Computed values

[PBEsol] Si: silicon with 2 Pt and 2 H added, in charge state −2, structure 56c6e4: energy change from the start = 0.13 eV